Fd-3m MgAl2O4(100) on P63/mmc LaSeF(10-10); r2SCAN+rVV10 with HSE06 band edges; barrier height for holes going from the film to the substrate: -2.60 eV; barrier height for electrons going from the substrate to the film: 2.22 eV
cubic Rb2O(110) on cubic GaP(110); r2SCAN+rVV10 with HSE06 band edges; barrier height for holes going from the film to the substrate: 0.73 eV; barrier height for electrons going from the substrate to the film: 1.27 eV
tetragonal Ba2ZnN2(110) on orthorhombic Ba2ZnSb2(110); r2SCAN+rVV10 with HSE06 band edges; barrier height for holes going from the film to the substrate: -1.13 eV; barrier height for electrons going from the substrate to the film: -0.56 eV
I-42d AgAlTe2(103) on I-42d AgGaTe2(103), fit 3; HSE06 (remark: not checked against measurements); barrier height for holes going from the film to the substrate: -0.25 eV; barrier height for electrons going from the substrate to the film: 0.64 eV